intermetallic ScAu₂AgGa₂ in P3̄m1; r2SCAN meta-GGA; energy of formation: -0.5 eV per atom
Ga₄P₃As in R3̄m, at the lattice parameters of In₄P₃As; DFT (PBEsol); mean distance to the nearest neighbour: 2.645 Å; mean distance from the Ga site to its 6 nearest neighbours: 2.763 Å
calcium scandium silver oxide (Ca₂ScAgO₄) in P4/mmm; DFT (PBEsol) (remark: without LO-TO splitting); top optical phonon: 729 cm⁻¹
SnHgZnGeP₄ in I4̄; SCAN (remark: doubtful: it includes the strain energy of another functional's geometry); energy of mixing from Hg2SnGeP4 and Zn2SnGeP4 in the I-4 structure: -4.447 meV/atom